DFT results

According to DFT (PBEsol), NaAsS2 (C2/c) has a clamped-ion dielectric permittivity ε(∞) of 7.64, a lowest zone-center optical phonon frequency of 62 cm^-1, a highest zone-centre vibrational frequency including the LO shift of 367 cm^-1 and a mean polar phonon frequency of 84 cm^-1.
At the r2SCAN+rVV10 level, GeS (C2/m, no. 12) shows a crystallographic density D_x of 3.67 g/cm³, a decomposition energy (negative if stable) of 33 meV per atom and a cohesive energy E_c of 3.84 eV/atom. As measured, GeS (Pnma) has a cohesive energy of 715 kJ/mol (heats of formation). As measured, GeS (amorphous) has a density of 3.31 g/cm³.
According to DFT (r2SCAN), Tl2V4O10(TeO3) (P1, no. 1) has a formation energy per atom of -2.1 eV/atom.
At the r2SCAN+U level, LiCoF4 (Cmmm, no. 65) shows a theoretical bandgap of 2.5 eV.
At the rev-vdW-DF2 level, Ca3SnGe2Te6 (Pm, no. 6) shows an average volume per atom of 31 Å3/atom.
According to DD-RSH-CAM with spin-orbit coupling, RbSrSb (P4/nmm, no. 129) has a theoretical bandgap of 2.3 eV.
At the DFT (r2SCAN) level, AgC4N3 (Ima2, no. 46) shows a formation energy per atom of 0.5 eV/atom.
According to DFT (r2SCAN), Sc3Zr3ReTe2 (P-62m, no. 189) has an average volume per atom of 22 Å3/atom.
According to r2SCAN+rVV10, SbI3 (R-3c, no. 167) has a crystallographic density D_x of 5.21 g/cm³, a decomposition energy (negative if stable) of 62 meV per atom and a cohesive energy E_c of 2.09 eV/atom. Measurements on SbI3 (R-3) find a cohesive energy of 1.73 eV per atom (heats of formation). Measurements on SbI3 (rhombohedral, R-3) find a density of 4.92 g/cm³ (298 K).
According to hybrid DFT (HSE06), PbZn2PI3 (Pm, no. 6) has a theoretical bandgap of 2.2 eV.
At the r2SCAN+rVV10 level, InCrSn2Se6 (P-31m, no. 162) shows an average volume per atom of 27 Å3/atom.
At the r2SCAN+rVV10 with independent particles and HSE06's gap, at long wavelengths level, InSn2Cl5 (P21/c, no. 14) (gap: HSE06, wavelength: 589, thickness: 500) shows an index of refraction n(λ → ∞) at the independent-particle level of 2.24 and a Δn(ω→0) in the IPA of 0.065.
According to DFT (r2SCAN), Ac2ThO4Te (P4/mmm, no. 123) has a magnetic moment per atom of 0.0 μB per atom.
At the DFT (r2SCAN) level, Na2Ge3P3 (C2/m, no. 12) shows a crystallographic density D_x of 3.28 g/cm³, a decomposition energy (negative if stable) of -21 meV per atom and a cohesive energy E_c of 3.32 eV/atom.
According to perturbation theory (r2SCAN), PbICl (Pnma, no. 62) (temperature: 300, bands: hse06, carriers: holes, doping: 19) has an optical dielectric constant (AMSET input) of 6.6.
According to DFT (r2SCAN), LiSi8 (Amm2, no. 38) has a magnetic moment per atom of 0.0 μB per atom.
At the DFT (PBEsol) level, AcAl2Si2 (P-3m1, no. 164) shows a formation energy per atom of -0.4 eV/atom.
At the at 0 K, r2SCAN level, NaCaAs (P-62m) shows a max. clamped EO coefficient r_ij of 1.00 pm/V, a constant-strain EO figure of merit n³r in the most favorable direction of 20.9 pm/V and a maximum ratio of clamped n³r to the dielectric constant in the field direction of 1.20 pm/V.
At the DFT (r2SCAN) level, ordered MnCu2In0.5Al0.5 (R-3m, no. 166) shows a formation energy per atom of -0.1 eV/atom.
At the DFT (PBEsol) level, Ni4Be3Si3 (P-3m1, no. 164) shows a magnetic moment per atom of 0.0 μB per atom.
At the DFT (r2SCAN) level, 2H-WSe2 shows a clamped-ion dielectric permittivity ε(∞) of 11.73.
According to DFT (PBEsol), defect wurtzite C2HN3 has an average volume per atom of 6 Å3/atom.
At the DFT (PBEsol) level, MgHfBi (I4/mmm, no. 139) shows an Allen–Dynes logarithmic average frequency of 11.7 meV and a product λ⟨ω²⟩ of EPC constant and mean square phonon frequency of 36 meV².
At the Boltzmann equation in PET-MAD (on a structure that the potential relaxed and DFT didn't) level, H-LaBO3 (P21/m) (temperature: 300) shows a phonon mean-free-path at a normalised accumulated thermal conductivity of 0.5 at 300 K (Peierls–Boltzmann equation, ML interatomic potential) of 6.3 nm.